Computed values

ωB97M-V/SMD//B3LYP-D4 with 12 explicit outer waters gives the aqueous equilibrium [Ru(NO3)(H2O)5]²⁺ ⇌ [Ru(NO3)(OH)(H2O)4]⁺ + H⁺ (ligand, in any protonation state: nitrate) (remark: this method missed its lab check; the method's mean absolute error on like measurements is 1.6 log units) a pKa (25 °C) of 2.5 and a standard Gibbs free energy of reaction at 25 °C of 14.5 kJ/mol.

ωB97M-V/SMD//B3LYP-D4 with 12 explicit outer waters plus a DLPNO-CCSD(T) correction found without them gives the acid dissociation [Zn(C₅H₇O₂)(H₂O)₄]⁺ ⇌ [Zn(C₅H₇O₂)(OH)(H₂O)₃] + H⁺ in water (ligand, in any protonation state: acetylacetonate) (remark: the same calculation in ωB97M-V/SMD missed its lab check; the method's mean absolute error on like measurements is 1.9 log units) a pKa (25 °C) of 8.9.

LC-ωPBE-D3(BJ)/SMD//B3LYP-D4 with no outer waters and a literature proton hydration energy predicts that the dissociation of protonated C₄H₇NO₄ in water (C₄H₈NO₄⁺ ⇌ C₄H₇NO₄ + H⁺) (ligand, in any protonation state: L-aspartate) (remark: the same calculation in ωB97M-V/SMD missed its lab check; the method's mean absolute error on like measurements is 3.8 log units) has a pKa (25 °C) of 1.2.

r2SCAN-D4/SMD//B3LYP-D4 with 12 explicit outer waters predicts that the aqueous equilibrium [La(NH3)(H2O)7]³⁺ + H2O ⇌ [La(NH3)(OH)(H2O)7]²⁺ + H⁺ (remark: the same calculation in ωB97M-V/SMD missed its lab check; the method's mean absolute error on like measurements is 2.6 log units) has a pKa (25 °C) of 5.4.

DLPNO-CCSD(T)/CBS//B3LYP-D4 plus ωB97M-V/SMD solvation with no outer waters and a literature proton hydration energy predicts that the acid dissociation [Al(NO₃)(H₂O)₅]²⁺ ⇌ [Al(NO₃)(OH)(H₂O)₄]⁺ + H⁺ in water (ligand, in any protonation state: nitrate) (remark: the same calculation in ωB97M-V/SMD missed its lab check; the method's mean absolute error on like measurements is 4.4 log units) has a pKa (25 °C) of 0.1.

PBE0-D3(BJ)/SMD//B3LYP-D4 with 12 explicit outer waters gives H⁺ release from aqueous [Ag(C₂H₃N₃)(H₂O)₂]⁺ with elimination of H₂O to form dissolved [Ag(C₂H₂N₃)(H₂O)] (ligand, in any protonation state: 1,2,4-triazole) (remark: the same calculation in ωB97M-V/SMD missed its lab check; the method's mean absolute error on like measurements is 2.2 log units) a pKa (25 °C) of 1.8.

r2SCAN-D4/SMD//B3LYP-D4 with no outer waters and a literature proton hydration energy predicts that Cu(C₄H₅O₆)(H₂O)₅+ = Cu(C₄H₄O₆)(H₂O)₃ + 2 H₂O + H+ (aqueous) (ligand, in any protonation state: L-tartrate) (remark: the same calculation in ωB97M-V/SMD missed its lab check; the method's mean absolute error on like measurements is 4.0 log units) has a pKa (25 °C) of -1.7.

ωB97M-V/C-PCM//B3LYP-D4 with no outer waters and a literature proton hydration energy gives the acid dissociation [Sr(H₂PO₄)(H₂O)₇]⁺ ⇌ [Sr(HPO₄)(H₂O)₇] + H⁺ in water (ligand, in any protonation state: phosphate) (remark: the same calculation in ωB97M-V/SMD missed its lab check) a pKa (25 °C) of 6.4.